DFT results

Within HSE06 hybrid DFT, C on O's site next to C on O's site in HfO2 in Pca21 (charge +1, spin 1/2, on the O site with 4 Hf at a mean 2.18 Å and the O site with 4 Hf at a mean 2.18 Å, about C1 symmetry, nucleus: Hf with 6 O at 1.97 to 2.48 Å and 2 C at 2.27 to 2.29 Å, 2.27 Å from the atom with the most spin) (remark: hardly checked against measurements for such a metal; the electron may be partly the host's own; the orbital term is left out, and may be large; the isotropic part lacks core polarization) is found to have a ¹⁷⁷Hf isotropic hyperfine parameter a_iso of -21.4 MHz and a ¹⁷⁷Hf anisotropic hyperfine parameter b (A∥ = a + 2b) of 6.02 MHz.